| Compound | Space group | Method | Result |
|---|---|---|---|
| CePd2Ga2 | P4/nmm | DFT (r2SCAN) | density 8.49 g/cm³ |
| MnAlGeO<sub>5</sub> | Pnnm, #58 | hybrid DFT (HSE06) | sizes of the largest moments within atomic spheres (Mn) 3.30 μB |